First-principles data

SevenNet-l3i5 (machine-learned potential) run on Fe₂NiB (I4̄, No. 82), (001) plane strained biaxially by +1.5% finished: volume per atom = 9.7 Å³ per atom
PBEsol run on NbCrN₂ (P4/mmm, No. 123) finished: volume per atom = 9.7 Å³ per atom
PBEsol run on Pt₆GeSi₂ (P6̄, No. 174), under uniaxial strain of +1% in the [0001] direction finished: volume per atom = 14.7 Å³ per atom
PET-OMAD-S (machine-learned potential) run on MgCd₄Se₅ (I4̄m2, No. 119), under uniaxial strain of -1% in the [110] direction finished: volume per atom = 27.7 Å³ per atom
r2SCAN run on CdHgSeTe (P3m1, No. 156) finished: volume per atom = 32.3 Å³ per atom
rigid-ion Morse (force field) run on GeZr₂O₆ (C222, No. 21) finished: volume per atom = 23.8 Å³ per atom
optB88-vdW run on ZrSSe (P3̄m1, No. 164) finished: volume per atom = 24.2 Å³ per atom
PBE run on ZrTi2Si2Ge (Cmmm) finished: volume per atom = 16.3 Å³ per atom
PET-OMAD-S (machine-learned potential) run on HfTaN₂ (P6̄m2, No. 187) finished: volume per atom = 10.9 Å³ per atom
revTPSS run on Mn₃Sn (P6₃/mmc, No. 194), treated as non-magnetic finished: volume per atom = 12.8 Å³ per atom
PBEsol run on WMoO₆ (I4/mmm, No. 139), (100) plane strained biaxially by -0.75% finished: volume per atom = 13.6 Å³ per atom
PBEsol run on TiSi2C2Sn (P3m1) finished: volume per atom = 15.0 Å³ per atom
PET-OMAD-S+D3(BJ) (machine-learned potential) run on Ga₂Al₂Se₃S (P3m1, No. 156), P = 6 GPa finished: volume per atom = 20.1 Å³ per atom
SevenNet-l3i5 (machine-learned potential) run on Mg₂Zn₂OF₆ (Pmmn, No. 59) finished: volume per atom = 11.2 Å³ per atom
LDA run on TiCoCuAl (Pmm2) finished: volume per atom = 12.4 Å³ per atom
PBE run on Cd2SeTe (P3m1) finished: volume per atom = 32.7 Å³ per atom